{"compound": "MgNi", "space_group": "P63/mmc", "method": "r²SCAN", "DOS near EF (about ±0.4 eV) [states/eV per atom]": 0.729}